Simulation summary

| compound | case | theory | remark | result |
|---|---|---|---|---|
| SiO2 on 4H-SiC(11-20) | O atom (bonded to 1 C at 1.42 Å and 1 Si at 1.68 Å with an angle of 116°; 1.4 Å from the defect's centre; 0.4 Å into the amorphous SiO2 from the interface) at a Si vacancy (charge +1; spin moment 1 μB; 0.7 Å into the 4H-SiC from the interface) in a stack | PBEsol ΔSCF on HSE06 geometries | atoms' shifts narrowly missed their lab check; one small model of the interface; the mean of any spin-split line; includes a wider rearrangement of the stack; atoms move off their sites | O 1s chemical shift from the average binding energy in the bulk-like region of the amorphous SiO2 in the absence of the defect 0.28 eV |
| monoclinic HfO2(010) between W(110) electrodes with 5.6 more O per nm² | O atom (bonded to 2 W at 2.08 to 2.23 Å, 1 Hf at 2.17 Å and 1 La at 2.79 Å; bonded to the added La; 1.7 Å into the monoclinic HfO2(010) from the electrode's outer plane) at La on Hf's site (2.7 Å into the monoclinic HfO2(010) from the electrode's outer plane) in a stack | LAK ΔSCF on r²SCAN geometries | atoms' shifts narrowly missed their lab check; one small model of the interface; includes a wider rearrangement of the stack; atoms move off their sites | O 1s chemical shift relative to the same atom in the absence of the defect -0.58 eV |
| Al2O3 on cation-terminated In0.5Ga0.5As(001) | O atom (bonded to 1 Si at 1.57 Å and 1 Al at 1.90 Å with an angle of 151°; bonded to the added Si; 0.4 Å into the amorphous Al2O3 from the interface) at a Ga dangling bond (backed by two As and one O) with Si in place of the Ga (charge +2; 0.9 Å into the In0.5Ga0.5As from the interface) in a stack | HSE06 ΔSCF | atoms' shifts narrowly missed their lab check; one small model of the interface; the alloy is an ordered stand-in; includes a wider rearrangement of the stack; the defect has rebonded away from its first site | O 1s chemical shift relative to the same atom in the absence of the defect 1.24 eV |
| amorphous InGaZnO4 with a low mass density of 5.53 g cm⁻³ | O atom (of those within 4 Å) whose 1s level changes most at an O vacancy (charge 0) | LAK ΔSCF on r²SCAN geometries | not checked against measurements; a learned potential made the glass; some sites may ionize in a larger cell; some sites include a lasting rearrangement of the glass | mean shift in O 1s core-electron binding energy (ΔCEBE) across 32 sites, measured from the oxygen average in the defect-free film -0.10 eV; XPS binding-energy shift of O 1s from the oxygen average in the defect-free film (lowest value among 32 sites) -1.14 eV; O 1s core-level binding energy shift relative to the O average in the defect-free film (maximum over 32 sites) 1.24 eV; intersite spread in the chemical shift of the O 1s photoelectron binding energy (1σ, 32 sites) 0.56 eV; mean core-level binding-energy shift ΔEB of O 1s (5 sites bonded to 2 In and 1 Ga, zero at the O average of the defect-free film) -0.19 eV |
| bilayer of a-Al2O3 on top of a-InGa3Zn2O8 | O atom (bonded to 3 Al at 1.76 to 2.09 Å; 2.2 Å from the defect's centre; 3.4 Å into the amorphous Al2O3 from the interface) at an O vacancy (charge 0; 1.2 Å into the amorphous Al2O3 from the interface) in a stack | r²SCAN ΔSCF on HSE06 geometries | atoms' shifts narrowly missed their lab check; one small model of the interface; includes a wider rearrangement of the stack; atoms move off their sites | O 1s chemical shift from the average binding energy in the bulk-like region of the amorphous Al2O3 in the absence of the defect -0.97 eV |
| a-GaZnO (Ga:Zn = 1:1) | random atom, defect-free | HSE06 ΔSCF on r²SCAN geometries | not checked against measurements; a learned potential made the glass | O 1s ⟨ΔEb⟩ over the 5 sites with bonds to 3 Ga (zero at the mean O binding energy of the film without defects) 0.24 eV; mean core-level binding-energy shift ΔEB of O 1s (12 sites bonded to 1 Ga and 2 Zn, zero at the O average of the defect-free film) -0.31 eV; mean core-level binding-energy shift ΔEB of O 1s (12 sites bonded to 1 Ga and 3 Zn, zero at the O average of the defect-free film) 0.03 eV; mean shift in Zn 2p core-electron binding energy (ΔCEBE) across 16 sites, measured from the zinc average in the defect-free film 0.13 eV; XPS binding-energy shift of Zn 2p from the zinc average in the defect-free film (lowest value among 16 sites) -0.53 eV; Zn 2p core-level binding energy shift relative to the Zn average in the defect-free film (maximum over 16 sites) 1.11 eV |
| amorphous indium gallium zinc oxide with an atomic ratio of In:Ga:Zn = 3:2:1 | O atom (neighbours Ga at 1.95 Å (which has 3 O), In at 2.14 Å (5 O), In at 2.15 Å (6 O), In at 2.36 Å (6 O); 3.03 Å from the defect) at an O vacancy holding one H (charge +1; as H on metal; the missing O was bonded to 1 In, 1 Ga and 2 Zn; nearest metals Ga at 1.9 Å, Zn at 2.3 Å, In at 2.5 Å, Zn at 2.6 Å and Ga at 3.2 Å) | HSE06 ΔSCF on r²SCAN geometries | not checked against measurements; a learned potential made the glass; includes a lasting rearrangement of the glass; without the cell's charged background, about 0.2 eV higher per unit of positive charge | core-electron binding energy shift ΔCEBE of O 1s from the O mean in the defect-free film 0.82 eV |
| clean monoclinic ZrO2(-111) surface | O atom (in C2F3O2; bonded to C, and to Zr of the surface; one of 2 alike) of reacted CF3COOH (split into C2F3O2 (on Zr) and H (on O)), coverage = 0.75/nm2 | r²SCAN ΔSCF on r²SCAN+rVV10 geometries | not checked against measurements; other products may be lower | chemical shift ΔEb of the oxygen 1s binding energy relative to oxygen bonded to carbon in CF3COOH vapour -2.04 eV; initial-state contribution to the O 1s core-level shift relative to O bonded to C in gas-phase CF3COOH -0.08 eV; final-state component ΔE_final of the O 1s shift from O bonded to C in CF3COOH gas -1.96 eV |